Crystal, Case, Method, Remark, Result
interstitial H at the coincidence interface of C54 TiSi2(001) with Ta-terminated WC-type TaN(0001), "one solute per 1.38 nm² of interface, 7:19 surface-cell match, rotation angle 4.2°, TaN under -1.2% and -1.8% in-plane strain, a shortest, c longest", PBEsol, "the same calculation in r2SCAN missed its lab check; an idealized interface, with no sites tried inside the TaN; the conductor would break within itself first", "free-surface minus interface segregation energy per solute atom (Rice-Wang, negative = embrittling), with the solute on the TiSi2 fracture surface -0.03 eV"
N at the Σ5 (310)[001] symmetric tilt grain boundary in fcc Rh, one solute atom per 0.91 nm², r2SCAN, only its sign was checked against measurements, "Rice-Wang change in work of separation per solute atom, solute left in its as-cleaved position (negative if embrittling) -1.05 eV; segregation-induced change in ideal work of fracture per unit area, solute staying at its as-cleaved site -0.18 J m-2"
H at the Σ7 (321)/[-111] symmetric tilt GB in bcc Mo, solute concentration at the boundary of 1 atom/0.93 nm², r2SCAN, only its sign was checked against measurements, "Rice-Wang change in work of separation per solute atom, solute left in its as-cleaved position (negative if embrittling) -0.47 eV; segregation-induced change in ideal work of fracture per unit area, solute staying at its as-cleaved site -0.08 J m-2"
O solute at the Σ5(210)[001] STGB in fcc Cu, solute concentration at the boundary of 1 atom/0.86 nm², r2SCAN, only its sign was checked against measurements, "Rice-Wang ΔW_sep per solute, most favorable free-surface site on either side of the fracture (< 0 embrittling) -0.98 eV; ΔW_sep per unit area with the solute on its preferred fracture surface, at the most stable site -0.18 J m-2"